a free-standing (110) film of 6 cation layers cut from tetragonal (P42/nmc) HfO2, indexed on a 3.6 × 3.6 × 5.2 Å cell, with 2 × (O added as a peroxide) on each face per 26 Å² cell; r2SCAN+rVV10 (remark: not checked against measurements; the k-mesh can miss a band edge); mean IE of the two faces 7.20 eV; EA (average of both surfaces) 3.73 eV; calculated band gap (counting any surface states) 3.47 eV
unsupported (-111) nanosheet comprising 5 cationic layers of m-ZrO2 (P21/c), adsorbate density 6 H2O/44 Å² on each face; r2SCAN+rVV10 (remark: the same calculation in HSE06 missed its lab check; some molecules are loosely bound and turn easily; sensitive to the arrangement of H; the k-mesh can miss a band edge); depth of the bulk valence band maximum below the average of the two surface vacuum levels 6.29 eV
a free-standing (101) film of 5 cation layers cut from tetragonal (P42/nmc) Hf0.5Zr0.5O2, indexed on a 3.6 × 3.6 × 5.2 Å cell, Hf and Zr in alternate planes, with 2 × (O replaced by NH) on each face per 45 Å² cell; r2SCAN+rVV10 (remark: the same calculation in HSE06 missed its lab check; sensitive to the arrangement of H; the k-mesh can miss a band edge); IE from the bulk valence band edge (higher-E_vac face) 6.71 eV; ionisation energy I from bulk Ev at the face with lower E_vac 6.67 eV
unsupported 3-cation-layer slab model of the (01-12) surface of α-Al2O3 (corundum, R-3c), bare slab, Miller indices for a 4.8 × 4.8 × 13.0 Å cell; HSE06 on r2SCAN+rVV10 geometries (remark: this method missed its lab check; the k-mesh can miss a band edge); IE from the bulk valence band edge (higher-E_vac face) 9.71 eV; ionisation energy I from bulk Ev at the face with lower E_vac 7.78 eV